Simulation summary

single Cu atom adsorbed on Ta(100) | r2SCAN+rVV10 | shortest adatom–Ta bond length at the saddle point of the hop with the lowest activation energy: 2.56 Å | height h at the TS of the most favorable hop, above the top atom of the clean surface: 2.07 Å | Bader charge at the saddle point of the lowest-barrier hop: -0.50 e | unsigned Hirshfeld spin moment of the adatom in the transition state for the easiest hop: 0.00 Bohr magnetons
gaseous Ti(NMe2)2, name: bis(dimethylamido)titanium | ωB97X-D3(BJ) | zero-point energy: 4.431 eV
α-cristobalite SiO2(101) precovered with 4.9 F/nm², with a further 3.7 HF/nm² adsorbed, 1.63 nm² cell | r2SCAN+rVV10 (remark: a rebuilt layer, which a real surface needn't reach; from a provisional projection) | arithmetic mean of the H-O ICOHP over added H atoms bonded to 1 O: -9.38 eV | mean ICOBI per H–O bond, added H with 1 O neighbours: 0.75
isolated Br⁰–Ru⁰ atom pair, lowest electronic state found, head-on collision, by centre-of-mass energy | scalar-relativistic LDA (remark: not checked against measurements) | distance of closest approach at 1000 eV: 0.638 Å | distance of closest approach at 3000 eV: 0.460 Å